Computed values

At the LDA level, monoclinic (P21/c) Hf0.5Zr0.5O2 with Mg on 6.25% of the cation sites and Ta on 12.5% of the cation sites (stress-free, one quasi-random Hf13Zr13Ta4Mg2O64 cell) (remark: not checked against measurements) shows an energy relative to the polar Pca21 phase of -56.3 meV per formula unit.
At the LDA level, ZrO$_{2}$ in the tetragonal P42/nmc phase with 3.12% zinc and 3.12% molybdenum substitution on the cation sublattice (stress-free, one quasi-random Zr30ZnMoO64 cell) (remark: the same calculation in r2SCAN+rVV10 missed its lab check) shows an energy relative to the polar Pca21 phase of -4.1 meV per formula unit.